DFT results

Crystal	System	Method	Remark	Segregation energy from its most stable site in bulk Cu (negative if bound) (most stable site) [eV]
fcc Cu Σ9 (114)[1-10] symmetrical tilt grain boundary containing S	solute concentration per unit boundary area: 0.92 nm⁻²	PBEsol	the same calculation in r2SCAN missed its lab check; a lower structure may exist	-0.49